Simulation summary

Task: estimate the PBEsol result for Mg₂CdZnS₄ in P3m1 ((0001) in-plane biaxial strain of -1.2%).
Answer: volume per atom 22 A^3/atom

Task: estimate the PET-OMat-S (machine-learned potential) result for TaTiMoPd in P4mm.
Answer: volume per atom 16 A^3/atom

Q: What does r²SCAN give for Ba4Ga3Pb in Pmm2?
A: The volume per atom is 37 A^3/atom.

Task: estimate the r²SCAN result for Ge₃Si₂C in Cm ((001) in-plane biaxial strain of -1%).
Answer: volume per atom 17 A^3/atom

Task: estimate the r²SCAN result for Ti₄CuAl in P4/mmm ((110) in-plane biaxial strain of -1.5%).
Answer: volume per atom 16 A^3/atom

Task: estimate the r²SCAN result for ZrNi₂In₅ in I4/mmm ((001) in-plane biaxial strain of +1%).
Answer: volume per atom 19 A^3/atom

Task: estimate the SevenNet-0 (machine-learned potential) result for Ta₄V₂FeCo in P4/mmm.
Answer: volume per atom 15 A^3/atom

Q: What does LAK give for GaAl₄N₅ in Imm2?
A: The volume per atom is 11 A^3/atom.

Q: What does MACE-MPA-0 (machine-learned potential) give for CaLa2SnO6 in R-3?
A: The volume per atom is 15 A^3/atom.

Q: What does PET-OMat-S+D3(BJ) (machine-learned potential) give for C₈H₂Cl₄O₄ in C2/m (remark: doubtful: it relaxed to a cell whose proportions differ from the given one's by over 8%)?
A: The volume per atom is 15 A^3/atom.

Q: What does HSEsol give for MoIrNi in P2₁/m ((001) in-plane biaxial strain of -1%)?
A: The volume per atom is 13 A^3/atom.

Task: estimate the MACE-MPA-0 (machine-learned potential) result for Si₅C₂Sn₃ in Cm.
Answer: volume per atom 19 A^3/atom

Q: What does optB88-vdW give for MgZrTe₂ in P6₃/mmc?
A: The volume per atom is 26 A^3/atom.

Q: What does SevenNet-0+D3(BJ) (machine-learned potential) give for Ne in Im-3m?
A: The volume per atom is 21 A^3/atom.

Q: What does r2SCAN+D3(BJ) give for C₃H₅NO₂ in P-1?
A: The volume per atom is 8 A^3/atom.

Task: estimate the r²SCAN result for Cu₂MgCl₄ in Aem2 (under 1 GPa).
Answer: volume per atom 21 A^3/atom